AgZnNi2F8 in C2/m
functional: hybrid DFT (HSE06)
theoretical smallest valence-to-conduction band separation at the same k-point: 2.39 eV